Calculations on Sc3AlO6 (R-3) (temperature: 300, mass of: Al, mass: 58.9) with Boltzmann equation in r2SCAN, with Al's mass set to 58.9 yield a directionally averaged κ_L at 300 K from the r2SCAN phonon BTE with one element's mass altered of 15.67 W/mK, a maximum directional κ_L at 300 K from the r2SCAN phonon Boltzmann transport equation with one element's mass modified of 16.23 W/mK, a minimum over directions of the lattice thermal conductivity κ_l at 300 K from r2SCAN Boltzmann transport with mass substitution on one element of 14.55 W/mK, a κ_lat anisotropy ratio (max/min) at 300 K from the r2SCAN phonon BTE with mass substitution on a single element of 1.12, a mean phonon thermal conductivity of the isotopically pure crystal at 300 K from the Boltzmann transport equation in r2SCAN, with the mass of one element altered of 15.67 W/mK and an average phonon linewidth-to-frequency ratio at 300 K from the r2SCAN Boltzmann transport equation with the mass of one element modified of 1.29 %.

With Boltzmann equation in r2SCAN, with Lu's mass set to 87.6, we obtain for LuAlTeO6 (P312) (temperature: 300, mass of: Lu, mass: 87.6) a directionally averaged κ_L at 300 K from the r2SCAN phonon BTE with one element's mass altered of 14.20 W/mK, a maximum directional κ_L at 300 K from the r2SCAN phonon Boltzmann transport equation with one element's mass modified of 15.26 W/mK, a minimum over directions of the lattice thermal conductivity κ_l at 300 K from r2SCAN Boltzmann transport with mass substitution on one element of 12.09 W/mK, a κ_lat anisotropy ratio (max/min) at 300 K from the r2SCAN phonon BTE with mass substitution on a single element of 1.26, a mean phonon thermal conductivity of the isotopically pure crystal at 300 K from the Boltzmann transport equation in r2SCAN, with the mass of one element altered of 14.35 W/mK and an average phonon linewidth-to-frequency ratio at 300 K from the r2SCAN Boltzmann transport equation with the mass of one element modified of 0.85 %.

With Boltzmann equation in r2SCAN, with Ag's mass set to 23, we obtain for La3AgIn2Se8 (I-42d) (temperature: 300, mass of: Ag, mass: 23.0) a directionally averaged κ_L at 300 K from the r2SCAN phonon BTE with one element's mass altered of 0.45 W/mK, a maximum directional κ_L at 300 K from the r2SCAN phonon Boltzmann transport equation with one element's mass modified of 0.48 W/mK, a minimum over directions of the lattice thermal conductivity κ_l at 300 K from r2SCAN Boltzmann transport with mass substitution on one element of 0.43 W/mK, a κ_lat anisotropy ratio (max/min) at 300 K from the r2SCAN phonon BTE with mass substitution on a single element of 1.12, a mean phonon thermal conductivity of the isotopically pure crystal at 300 K from the Boltzmann transport equation in r2SCAN, with the mass of one element altered of 0.45 W/mK and an average phonon linewidth-to-frequency ratio at 300 K from the r2SCAN Boltzmann transport equation with the mass of one element modified of 5.72 %.

With Boltzmann equation in r2SCAN, with P's mass set to 74.9, we obtain for Li3Be3As2P (P4/nmm) (temperature: 300, mass of: P, mass: 74.9) a directionally averaged κ_L at 300 K from the r2SCAN phonon BTE with one element's mass altered of 7.76 W/mK, a maximum directional κ_L at 300 K from the r2SCAN phonon Boltzmann transport equation with one element's mass modified of 9.67 W/mK, a minimum over directions of the lattice thermal conductivity κ_l at 300 K from r2SCAN Boltzmann transport with mass substitution on one element of 3.94 W/mK, a κ_lat anisotropy ratio (max/min) at 300 K from the r2SCAN phonon BTE with mass substitution on a single element of 2.45, a mean phonon thermal conductivity of the isotopically pure crystal at 300 K from the Boltzmann transport equation in r2SCAN, with the mass of one element altered of 7.79 W/mK and an average phonon linewidth-to-frequency ratio at 300 K from the r2SCAN Boltzmann transport equation with the mass of one element modified of 3.10 %.

With Boltzmann equation in r2SCAN+rVV10, with Pt's mass set to 58.7, we obtain for PtSiS (P2_13) (temperature: 300, mass of: Pt, mass: 58.7) a directionally averaged κ_L at 300 K from the r2SCAN phonon BTE with one element's mass altered of 42.18 W/mK, a maximum directional κ_L at 300 K from the r2SCAN phonon Boltzmann transport equation with one element's mass modified of 42.18 W/mK, a minimum over directions of the lattice thermal conductivity κ_l at 300 K from r2SCAN Boltzmann transport with mass substitution on one element of 42.18 W/mK, a κ_lat anisotropy ratio (max/min) at 300 K from the r2SCAN phonon BTE with mass substitution on a single element of 1.00, a mean phonon thermal conductivity of the isotopically pure crystal at 300 K from the Boltzmann transport equation in r2SCAN, with the mass of one element altered of 43.43 W/mK and an average phonon linewidth-to-frequency ratio at 300 K from the r2SCAN Boltzmann transport equation with the mass of one element modified of 0.20 %.

With Boltzmann equation in r2SCAN, with Rb's mass set to 204.4, we obtain for RbCuHfS3 (Cmcm) (temperature: 300, mass of: Rb, mass: 204.4) a directionally averaged κ_L at 300 K from the r2SCAN phonon BTE with one element's mass altered of 2.63 W/mK, a maximum directional κ_L at 300 K from the r2SCAN phonon Boltzmann transport equation with one element's mass modified of 3.75 W/mK, a minimum over directions of the lattice thermal conductivity κ_l at 300 K from r2SCAN Boltzmann transport with mass substitution on one element of 0.86 W/mK, a κ_lat anisotropy ratio (max/min) at 300 K from the r2SCAN phonon BTE with mass substitution on a single element of 4.36, a mean phonon thermal conductivity of the isotopically pure crystal at 300 K from the Boltzmann transport equation in r2SCAN, with the mass of one element altered of 2.66 W/mK and an average phonon linewidth-to-frequency ratio at 300 K from the r2SCAN Boltzmann transport equation with the mass of one element modified of 2.50 %.

Calculations on Cs2CdSnSe4 (C2/c) (temperature: 300, mass of: Cs, mass: 39.1) with Boltzmann equation in r2SCAN+rVV10, with Cs's mass set to 39.1 yield a directionally averaged κ_L at 300 K from the r2SCAN phonon BTE with one element's mass altered of 0.31 W/mK, a maximum directional κ_L at 300 K from the r2SCAN phonon Boltzmann transport equation with one element's mass modified of 0.35 W/mK, a minimum over directions of the lattice thermal conductivity κ_l at 300 K from r2SCAN Boltzmann transport with mass substitution on one element of 0.23 W/mK, a κ_lat anisotropy ratio (max/min) at 300 K from the r2SCAN phonon BTE with mass substitution on a single element of 1.54, a mean phonon thermal conductivity of the isotopically pure crystal at 300 K from the Boltzmann transport equation in r2SCAN, with the mass of one element altered of 0.31 W/mK and an average phonon linewidth-to-frequency ratio at 300 K from the r2SCAN Boltzmann transport equation with the mass of one element modified of 7.67 %.

Calculations on Sn3Ge4Si (C2) (temperature: 300, mass of: Si, mass: 118.7) with Boltzmann equation in r2SCAN+rVV10, with Si's mass set to 118.7 yield a directionally averaged κ_L at 300 K from the r2SCAN phonon BTE with one element's mass altered of 25.16 W/mK, a maximum directional κ_L at 300 K from the r2SCAN phonon Boltzmann transport equation with one element's mass modified of 25.94 W/mK, a minimum over directions of the lattice thermal conductivity κ_l at 300 K from r2SCAN Boltzmann transport with mass substitution on one element of 24.60 W/mK, a κ_lat anisotropy ratio (max/min) at 300 K from the r2SCAN phonon BTE with mass substitution on a single element of 1.05, a mean phonon thermal conductivity of the isotopically pure crystal at 300 K from the Boltzmann transport equation in r2SCAN, with the mass of one element altered of 26.62 W/mK and an average phonon linewidth-to-frequency ratio at 300 K from the r2SCAN Boltzmann transport equation with the mass of one element modified of 0.47 %.

With Boltzmann equation in r2SCAN, with Ca's mass set to 112, we obtain for CaMo2O4 (P-1) (temperature: 300, mass of: Ca, mass: 112.0) a directionally averaged κ_L at 300 K from the r2SCAN phonon BTE with one element's mass altered of 14.64 W/mK, a maximum directional κ_L at 300 K from the r2SCAN phonon Boltzmann transport equation with one element's mass modified of 16.39 W/mK, a minimum over directions of the lattice thermal conductivity κ_l at 300 K from r2SCAN Boltzmann transport with mass substitution on one element of 11.44 W/mK, a κ_lat anisotropy ratio (max/min) at 300 K from the r2SCAN phonon BTE with mass substitution on a single element of 1.43, a mean phonon thermal conductivity of the isotopically pure crystal at 300 K from the Boltzmann transport equation in r2SCAN, with the mass of one element altered of 15.52 W/mK and an average phonon linewidth-to-frequency ratio at 300 K from the r2SCAN Boltzmann transport equation with the mass of one element modified of 0.62 %.

Calculations on copper tantalum telluride (Fmm2) (temperature: 300, mass of: Cu, mass: 16.0) with Boltzmann equation in r2SCAN, with Cu's mass set to 16 yield a directionally averaged κ_L at 300 K from the r2SCAN phonon BTE with one element's mass altered of 3.67 W/mK, a maximum directional κ_L at 300 K from the r2SCAN phonon Boltzmann transport equation with one element's mass modified of 4.41 W/mK, a minimum over directions of the lattice thermal conductivity κ_l at 300 K from r2SCAN Boltzmann transport with mass substitution on one element of 2.44 W/mK, a κ_lat anisotropy ratio (max/min) at 300 K from the r2SCAN phonon BTE with mass substitution on a single element of 1.80, a mean phonon thermal conductivity of the isotopically pure crystal at 300 K from the Boltzmann transport equation in r2SCAN, with the mass of one element altered of 3.73 W/mK and an average phonon linewidth-to-frequency ratio at 300 K from the r2SCAN Boltzmann transport equation with the mass of one element modified of 2.12 %.

Calculations on Ca2Pr3As4Br (R-3m) (temperature: 300, mass of: Ca, mass: 173.0) with Boltzmann equation in r2SCAN+rVV10, with Ca's mass set to 173 (remark: without scattering by electrons) yield a directionally averaged κ_L at 300 K from the r2SCAN phonon BTE with one element's mass altered of 2.95 W/mK, a maximum directional κ_L at 300 K from the r2SCAN phonon Boltzmann transport equation with one element's mass modified of 3.87 W/mK, a minimum over directions of the lattice thermal conductivity κ_l at 300 K from r2SCAN Boltzmann transport with mass substitution on one element of 1.13 W/mK, a κ_lat anisotropy ratio (max/min) at 300 K from the r2SCAN phonon BTE with mass substitution on a single element of 3.43, a mean phonon thermal conductivity of the isotopically pure crystal at 300 K from the Boltzmann transport equation in r2SCAN, with the mass of one element altered of 3.00 W/mK and a r2SCAN phonon thermal conductivity in the a direction at 300 K from Boltzmann transport theory with one element's mass artificially altered of 3.87 W/mK.

Calculations on RaSiO3 (P6_3/mmc) (temperature: 300, mass of: Si, mass: 58.7) with Boltzmann equation in r2SCAN, with Si's mass set to 58.7 yield a directionally averaged κ_L at 300 K from the r2SCAN phonon BTE with one element's mass altered of 14.20 W/mK, a maximum directional κ_L at 300 K from the r2SCAN phonon Boltzmann transport equation with one element's mass modified of 33.62 W/mK, a minimum over directions of the lattice thermal conductivity κ_l at 300 K from r2SCAN Boltzmann transport with mass substitution on one element of 4.49 W/mK, a κ_lat anisotropy ratio (max/min) at 300 K from the r2SCAN phonon BTE with mass substitution on a single element of 7.49, a mean phonon thermal conductivity of the isotopically pure crystal at 300 K from the Boltzmann transport equation in r2SCAN, with the mass of one element altered of 14.71 W/mK and an average phonon linewidth-to-frequency ratio at 300 K from the r2SCAN Boltzmann transport equation with the mass of one element modified of 2.15 %.

Calculations on Cd2GeTe4 (I-4) (temperature: 300, mass of: Cd, mass: 200.6) with Boltzmann equation in r2SCAN+rVV10, with Cd's mass set to 200.6 yield a directionally averaged κ_L at 300 K from the r2SCAN phonon BTE with one element's mass altered of 2.16 W/mK, a maximum directional κ_L at 300 K from the r2SCAN phonon Boltzmann transport equation with one element's mass modified of 2.53 W/mK, a minimum over directions of the lattice thermal conductivity κ_l at 300 K from r2SCAN Boltzmann transport with mass substitution on one element of 1.41 W/mK, a κ_lat anisotropy ratio (max/min) at 300 K from the r2SCAN phonon BTE with mass substitution on a single element of 1.79, a mean phonon thermal conductivity of the isotopically pure crystal at 300 K from the Boltzmann transport equation in r2SCAN, with the mass of one element altered of 2.20 W/mK and an average phonon linewidth-to-frequency ratio at 300 K from the r2SCAN Boltzmann transport equation with the mass of one element modified of 1.27 %.

Calculations on AlGe2Si2As (P3m1) (temperature: 300, mass of: Si, mass: 56.0) with Boltzmann equation in r2SCAN, with Si's mass set to 56 yield a directionally averaged κ_L at 300 K from the r2SCAN phonon BTE with one element's mass altered of 61.36 W/mK, a maximum directional κ_L at 300 K from the r2SCAN phonon Boltzmann transport equation with one element's mass modified of 64.02 W/mK, a minimum over directions of the lattice thermal conductivity κ_l at 300 K from r2SCAN Boltzmann transport with mass substitution on one element of 56.05 W/mK, a κ_lat anisotropy ratio (max/min) at 300 K from the r2SCAN phonon BTE with mass substitution on a single element of 1.14, a mean phonon thermal conductivity of the isotopically pure crystal at 300 K from the Boltzmann transport equation in r2SCAN, with the mass of one element altered of 66.53 W/mK and an average phonon linewidth-to-frequency ratio at 300 K from the r2SCAN Boltzmann transport equation with the mass of one element modified of 0.36 %.

With Boltzmann equation in r2SCAN, with La's mass set to 50, we obtain for BaLaAlGeO6 (F-43m) (temperature: 300, mass of: La, mass: 50.0) a directionally averaged κ_L at 300 K from the r2SCAN phonon BTE with one element's mass altered of 4.15 W/mK, a maximum directional κ_L at 300 K from the r2SCAN phonon Boltzmann transport equation with one element's mass modified of 4.15 W/mK, a minimum over directions of the lattice thermal conductivity κ_l at 300 K from r2SCAN Boltzmann transport with mass substitution on one element of 4.15 W/mK, a κ_lat anisotropy ratio (max/min) at 300 K from the r2SCAN phonon BTE with mass substitution on a single element of 1.00, a mean phonon thermal conductivity of the isotopically pure crystal at 300 K from the Boltzmann transport equation in r2SCAN, with the mass of one element altered of 4.16 W/mK and an average phonon linewidth-to-frequency ratio at 300 K from the r2SCAN Boltzmann transport equation with the mass of one element modified of 3.70 %.

With Boltzmann equation in r2SCAN, with Ba's mass set to 24, we obtain for BaW6O12 (R-3) (temperature: 300, grain: 50, mass of: Ba, mass: 24.0) a directionally averaged κ_L at 300 K from the r2SCAN phonon BTE with one element's mass altered of 6.04 W/mK, a maximum directional κ_L at 300 K from the r2SCAN phonon Boltzmann transport equation with one element's mass modified of 7.88 W/mK, a minimum over directions of the lattice thermal conductivity κ_l at 300 K from r2SCAN Boltzmann transport with mass substitution on one element of 5.11 W/mK, a κ_lat anisotropy ratio (max/min) at 300 K from the r2SCAN phonon BTE with mass substitution on a single element of 1.54, a mean phonon thermal conductivity of the isotopically pure crystal at 300 K from the Boltzmann transport equation in r2SCAN, with the mass of one element altered of 6.06 W/mK and an average phonon linewidth-to-frequency ratio at 300 K from the r2SCAN Boltzmann transport equation with the mass of one element modified of 1.39 %.

With Boltzmann equation in r2SCAN, with Si's mass set to 24.2, we obtain for LiTaOsSi (F-43m) (temperature: 300, mass of: Si, mass: 24.2) a directionally averaged κ_L at 300 K from the r2SCAN phonon BTE with one element's mass altered of 29.61 W/mK, a maximum directional κ_L at 300 K from the r2SCAN phonon Boltzmann transport equation with one element's mass modified of 29.61 W/mK, a minimum over directions of the lattice thermal conductivity κ_l at 300 K from r2SCAN Boltzmann transport with mass substitution on one element of 29.61 W/mK, a κ_lat anisotropy ratio (max/min) at 300 K from the r2SCAN phonon BTE with mass substitution on a single element of 1.00, a mean phonon thermal conductivity of the isotopically pure crystal at 300 K from the Boltzmann transport equation in r2SCAN, with the mass of one element altered of 29.97 W/mK and an average phonon linewidth-to-frequency ratio at 300 K from the r2SCAN Boltzmann transport equation with the mass of one element modified of 0.48 %.

Calculations on BeAl2SiN4 (I-4) (temperature: 300, grain: 20, mass of: Be, mass: 27.0) with Boltzmann equation in r2SCAN, with Be's mass set to 27 yield a directionally averaged κ_L at 300 K from the r2SCAN phonon BTE with one element's mass altered of 82.15 W/mK, a maximum directional κ_L at 300 K from the r2SCAN phonon Boltzmann transport equation with one element's mass modified of 84.82 W/mK, a minimum over directions of the lattice thermal conductivity κ_l at 300 K from r2SCAN Boltzmann transport with mass substitution on one element of 76.81 W/mK, a κ_lat anisotropy ratio (max/min) at 300 K from the r2SCAN phonon BTE with mass substitution on a single element of 1.10, a mean phonon thermal conductivity of the isotopically pure crystal at 300 K from the Boltzmann transport equation in r2SCAN, with the mass of one element altered of 82.55 W/mK and an average phonon linewidth-to-frequency ratio at 300 K from the r2SCAN Boltzmann transport equation with the mass of one element modified of 0.30 %.

With Boltzmann equation in r2SCAN, with Zn's mass set to 9, we obtain for ZnB2S4 (I-4) (temperature: 300, mass of: Zn, mass: 9.0) a directionally averaged κ_L at 300 K from the r2SCAN phonon BTE with one element's mass altered of 37.05 W/mK, a maximum directional κ_L at 300 K from the r2SCAN phonon Boltzmann transport equation with one element's mass modified of 43.43 W/mK, a minimum over directions of the lattice thermal conductivity κ_l at 300 K from r2SCAN Boltzmann transport with mass substitution on one element of 33.85 W/mK, a κ_lat anisotropy ratio (max/min) at 300 K from the r2SCAN phonon BTE with mass substitution on a single element of 1.28, a mean phonon thermal conductivity of the isotopically pure crystal at 300 K from the Boltzmann transport equation in r2SCAN, with the mass of one element altered of 38.13 W/mK and an average phonon linewidth-to-frequency ratio at 300 K from the r2SCAN Boltzmann transport equation with the mass of one element modified of 0.52 %.

With Boltzmann equation in r2SCAN, with Sb's mass set to 50, we obtain for wurtzite-derived Mg2SbN3 (Cmc21) (temperature: 300, mass of: Sb, mass: 50.0) a directionally averaged κ_L at 300 K from the r2SCAN phonon BTE with one element's mass altered of 55.73 W/mK, a maximum directional κ_L at 300 K from the r2SCAN phonon Boltzmann transport equation with one element's mass modified of 64.61 W/mK, a minimum over directions of the lattice thermal conductivity κ_l at 300 K from r2SCAN Boltzmann transport with mass substitution on one element of 48.77 W/mK, a κ_lat anisotropy ratio (max/min) at 300 K from the r2SCAN phonon BTE with mass substitution on a single element of 1.32, a mean phonon thermal conductivity of the isotopically pure crystal at 300 K from the Boltzmann transport equation in r2SCAN, with the mass of one element altered of 58.70 W/mK and an average phonon linewidth-to-frequency ratio at 300 K from the r2SCAN Boltzmann transport equation with the mass of one element modified of 0.44 %.

With Boltzmann equation in r2SCAN+rVV10, with Br's mass set to 20, we obtain for Ca2PrAs2Br (P-3m1) (temperature: 300, mass of: Br, mass: 20.0) a directionally averaged κ_L at 300 K from the r2SCAN phonon BTE with one element's mass altered of 3.24 W/mK, a maximum directional κ_L at 300 K from the r2SCAN phonon Boltzmann transport equation with one element's mass modified of 4.02 W/mK, a minimum over directions of the lattice thermal conductivity κ_l at 300 K from r2SCAN Boltzmann transport with mass substitution on one element of 1.70 W/mK, a κ_lat anisotropy ratio (max/min) at 300 K from the r2SCAN phonon BTE with mass substitution on a single element of 2.37, a mean phonon thermal conductivity of the isotopically pure crystal at 300 K from the Boltzmann transport equation in r2SCAN, with the mass of one element altered of 3.26 W/mK and an average phonon linewidth-to-frequency ratio at 300 K from the r2SCAN Boltzmann transport equation with the mass of one element modified of 1.62 %.

Calculations on Sr3LuBi3 (P2_13) (temperature: 300, mass of: Lu, mass: 138.9) with Boltzmann equation in r2SCAN+rVV10, with Lu's mass set to 138.9 yield a directionally averaged κ_L at 300 K from the r2SCAN phonon BTE with one element's mass altered of 0.65 W/mK, a maximum directional κ_L at 300 K from the r2SCAN phonon Boltzmann transport equation with one element's mass modified of 0.65 W/mK, a minimum over directions of the lattice thermal conductivity κ_l at 300 K from r2SCAN Boltzmann transport with mass substitution on one element of 0.65 W/mK, a κ_lat anisotropy ratio (max/min) at 300 K from the r2SCAN phonon BTE with mass substitution on a single element of 1.00, a mean phonon thermal conductivity of the isotopically pure crystal at 300 K from the Boltzmann transport equation in r2SCAN, with the mass of one element altered of 0.65 W/mK and an average phonon linewidth-to-frequency ratio at 300 K from the r2SCAN Boltzmann transport equation with the mass of one element modified of 2.01 %.

Calculations on ReAlGe (I4mm) (temperature: 300, mass of: Re, mass: 99.0) with Boltzmann equation in r2SCAN, with Re's mass set to 99 yield a directionally averaged κ_L at 300 K from the r2SCAN phonon BTE with one element's mass altered of 21.95 W/mK, a maximum directional κ_L at 300 K from the r2SCAN phonon Boltzmann transport equation with one element's mass modified of 24.53 W/mK, a minimum over directions of the lattice thermal conductivity κ_l at 300 K from r2SCAN Boltzmann transport with mass substitution on one element of 16.80 W/mK, a κ_lat anisotropy ratio (max/min) at 300 K from the r2SCAN phonon BTE with mass substitution on a single element of 1.46, a mean phonon thermal conductivity of the isotopically pure crystal at 300 K from the Boltzmann transport equation in r2SCAN, with the mass of one element altered of 23.44 W/mK and an average phonon linewidth-to-frequency ratio at 300 K from the r2SCAN Boltzmann transport equation with the mass of one element modified of 0.48 %.

Calculations on BaHo2PdO5 (P4/mbm) (temperature: 300, mass of: Ba, mass: 226.0) with Boltzmann equation in r2SCAN, with Ba's mass set to 226 yield a directionally averaged κ_L at 300 K from the r2SCAN phonon BTE with one element's mass altered of 2.99 W/mK, a maximum directional κ_L at 300 K from the r2SCAN phonon Boltzmann transport equation with one element's mass modified of 3.63 W/mK, a minimum over directions of the lattice thermal conductivity κ_l at 300 K from r2SCAN Boltzmann transport with mass substitution on one element of 2.68 W/mK, a κ_lat anisotropy ratio (max/min) at 300 K from the r2SCAN phonon BTE with mass substitution on a single element of 1.36, a mean phonon thermal conductivity of the isotopically pure crystal at 300 K from the Boltzmann transport equation in r2SCAN, with the mass of one element altered of 3.01 W/mK and an average phonon linewidth-to-frequency ratio at 300 K from the r2SCAN Boltzmann transport equation with the mass of one element modified of 3.30 %.